{"formula": "CrB-type yttrium monosilicide", "xc": "PBEsol", "remark": "not checked against measurements", "ballistic conductance per area (across the (001) plane) [×10¹⁵ S/m²]": 0.718, "ballistic conductance per area (across the (100) plane) [×10¹⁵ S/m²]": 0.200, "ballistic conductance per area (across the (010) plane) [×10¹⁵ S/m²]": 0.301, "ballistic conductance per area (across the (110) plane) [×10¹⁵ S/m²]": 0.220, "ballistic conductance per area (across the (101) plane) [×10¹⁵ S/m²]": 0.554, "ballistic conductance per area (across the (011) plane) [×10¹⁵ S/m²]": 0.680}
{"formula": "LuAlB4", "sg": "Pbam", "case": "r2SCAN structure, axes c < a < b", "xc": "PBEsol", "ballistic conductance per area (across the (111) plane) [×10¹⁵ S/m²]": 0.404}
{"formula": "orthorhombic Ga (elemental gallium)", "sg": "Cmcm", "case": "structure optimized with r2SCAN, axes chosen so that b > c > a", "xc": "LAK", "remark": "the lattice has imaginary phonons at 295 K in one or more functionals", "ballistic conductance per area (across the (001) plane) [×10¹⁵ S/m²]": 1.21, "ballistic conductance per area (across the (100) plane) [×10¹⁵ S/m²]": 0.862, "ballistic conductance per area (across the (010) plane) [×10¹⁵ S/m²]": 0.944, "ballistic conductance per area (across the (110) plane) [×10¹⁵ S/m²]": 0.879, "ballistic conductance per area (across the (101) plane) [×10¹⁵ S/m²]": 1.07, "ballistic conductance per area (across the (011) plane) [×10¹⁵ S/m²]": 1.14}
{"formula": "cubic InCd₃", "sg": "Pm3̄m", "case": "DFT-r2SCAN optimised crystal structure", "xc": "r²SCAN", "remark": "the lattice has imaginary phonons at 295 K in one or more functionals", "ballistic conductance per area (across the (001) plane) [×10¹⁵ S/m²]": 0.882, "ballistic conductance per area (across the (110) plane) [×10¹⁵ S/m²]": 0.876, "ballistic conductance per area (across the (111) plane) [×10¹⁵ S/m²]": 0.865}
{"formula": "orthorhombic CoTaSi", "sg": "Pnma", "case": "crystal structure from r2SCAN, cell edges b, a, c in order of increasing length", "xc": "r²SCAN", "ballistic conductance per area (across the (111) plane) [×10¹⁵ S/m²]": 0.150}
{"formula": "YPd5Al2", "sg": "I4/mmm", "case": "r2SCAN structure", "xc": "HSE06", "ballistic conductance per area (across the (001) plane) [×10¹⁵ S/m²]": 0.227, "ballistic conductance per area (across the (100) plane) [×10¹⁵ S/m²]": 0.376, "ballistic conductance per area (across the (110) plane) [×10¹⁵ S/m²]": 0.426, "ballistic conductance per area (across the (101) plane) [×10¹⁵ S/m²]": 0.375, "ballistic conductance per area (across the (111) plane) [×10¹⁵ S/m²]": 0.419}
{"formula": "C49 hafnium disilicide", "xc": "RPBE", "remark": "not checked against measurements", "ballistic conductance per area (across the (001) plane) [×10¹⁵ S/m²]": 0.423, "ballistic conductance per area (across the (100) plane) [×10¹⁵ S/m²]": 0.375, "ballistic conductance per area (across the (010) plane) [×10¹⁵ S/m²]": 0.227, "ballistic conductance per area (across the (110) plane) [×10¹⁵ S/m²]": 0.369, "ballistic conductance per area (across the (101) plane) [×10¹⁵ S/m²]": 0.393, "ballistic conductance per area (across the (011) plane) [×10¹⁵ S/m²]": 0.415}
{"formula": "InBi", "sg": "P4/nmm", "case": "r2SCAN structure", "xc": "PBEsol", "remark": "without dispersion, so weakly bound layers or chains may lie too far apart", "ballistic conductance per area (across the (001) plane) [×10¹⁵ S/m²]": 0.198, "ballistic conductance per area (across the (100) plane) [×10¹⁵ S/m²]": 0.240, "ballistic conductance per area (across the (110) plane) [×10¹⁵ S/m²]": 0.257, "ballistic conductance per area (across the (101) plane) [×10¹⁵ S/m²]": 0.232, "ballistic conductance per area (across the (111) plane) [×10¹⁵ S/m²]": 0.253}
{"formula": "tetragonal CdPt", "sg": "P4/mmm", "xc": "PBEsol", "remark": "not checked against measurements", "ballistic conductance per area (across the (001) plane) [×10¹⁵ S/m²]": 0.800, "ballistic conductance per area (across the (100) plane) [×10¹⁵ S/m²]": 0.678, "ballistic conductance per area (across the (110) plane) [×10¹⁵ S/m²]": 0.621, "ballistic conductance per area (across the (101) plane) [×10¹⁵ S/m²]": 0.691, "ballistic conductance per area (across the (111) plane) [×10¹⁵ S/m²]": 0.664, "ballistic conductance per area (mean over all planes) [×10¹⁵ S/m²]": 0.690}
{"formula": "Pt2NiGe", "sg": "Fmmm", "case": "r2SCAN structure, axes a < b < c", "xc": "HSE06", "ballistic conductance per area (across the (001) plane) [×10¹⁵ S/m²]": 0.153, "ballistic conductance per area (across the (100) plane) [×10¹⁵ S/m²]": 0.124, "ballistic conductance per area (across the (010) plane) [×10¹⁵ S/m²]": 0.155, "ballistic conductance per area (across the (110) plane) [×10¹⁵ S/m²]": 0.153, "ballistic conductance per area (across the (101) plane) [×10¹⁵ S/m²]": 0.148, "ballistic conductance per area (across the (011) plane) [×10¹⁵ S/m²]": 0.159}
{"formula": "orthorhombic Au₃Lu", "sg": "Pmmn", "case": "structure optimized with r2SCAN, axes chosen so that b > c > a", "xc": "r2SCAN + spin-orbit coupling", "ballistic conductance per area (across the (001) plane) [×10¹⁵ S/m²]": 0.396, "ballistic conductance per area (across the (100) plane) [×10¹⁵ S/m²]": 0.545, "ballistic conductance per area (across the (010) plane) [×10¹⁵ S/m²]": 0.552, "ballistic conductance per area (across the (110) plane) [×10¹⁵ S/m²]": 0.542, "ballistic conductance per area (across the (101) plane) [×10¹⁵ S/m²]": 0.504, "ballistic conductance per area (across the (011) plane) [×10¹⁵ S/m²]": 0.503}
{"formula": "D022 vanadium trialuminide", "case": "Strukturbericht D0_22", "xc": "HSE06", "remark": "not checked against measurements", "ballistic conductance per area (across the (001) plane) [×10¹⁵ S/m²]": 0.0575, "ballistic conductance per area (across the (100) plane) [×10¹⁵ S/m²]": 0.0408, "ballistic conductance per area (across the (110) plane) [×10¹⁵ S/m²]": 0.0388, "ballistic conductance per area (across the (101) plane) [×10¹⁵ S/m²]": 0.0458, "ballistic conductance per area (across the (111) plane) [×10¹⁵ S/m²]": 0.0427, "ballistic conductance per area (mean over all planes) [×10¹⁵ S/m²]": 0.0476}
{"formula": "TlSr2CaCu2O7", "sg": "P4/mmm", "case": "r2SCAN structure", "xc": "r²SCAN", "ballistic conductance per area (across the (001) plane) [×10¹⁵ S/m²]": 0.0328, "ballistic conductance per area (across the (100) plane) [×10¹⁵ S/m²]": 0.246, "ballistic conductance per area (across the (110) plane) [×10¹⁵ S/m²]": 0.240, "ballistic conductance per area (across the (101) plane) [×10¹⁵ S/m²]": 0.238, "ballistic conductance per area (across the (111) plane) [×10¹⁵ S/m²]": 0.235}
{"formula": "orthorhombic Al₂Ru₃B₂", "sg": "Cmmm", "case": "at the r2SCAN equilibrium geometry, lattice constants ordered c < a < b", "xc": "PBEsol", "ballistic conductance per area (across the (111) plane) [×10¹⁵ S/m²]": 0.559}
{"formula": "CrB-type NiZr", "case": "structure optimized with r2SCAN, axes chosen so that b > c > a", "xc": "HSE06", "remark": "the lattice has imaginary phonons at 295 K in one or more functionals", "ballistic conductance per area (across the (001) plane) [×10¹⁵ S/m²]": 0.377, "ballistic conductance per area (across the (100) plane) [×10¹⁵ S/m²]": 0.518, "ballistic conductance per area (across the (010) plane) [×10¹⁵ S/m²]": 0.416, "ballistic conductance per area (across the (110) plane) [×10¹⁵ S/m²]": 0.513, "ballistic conductance per area (across the (101) plane) [×10¹⁵ S/m²]": 0.489, "ballistic conductance per area (across the (011) plane) [×10¹⁵ S/m²]": 0.386}
{"formula": "YNi4As2", "sg": "P42/mnm", "case": "r2SCAN structure", "xc": "HSE06", "ballistic conductance per area (across the (001) plane) [×10¹⁵ S/m²]": 0.433, "ballistic conductance per area (across the (100) plane) [×10¹⁵ S/m²]": 0.473, "ballistic conductance per area (across the (110) plane) [×10¹⁵ S/m²]": 0.481, "ballistic conductance per area (across the (101) plane) [×10¹⁵ S/m²]": 0.454, "ballistic conductance per area (across the (111) plane) [×10¹⁵ S/m²]": 0.457}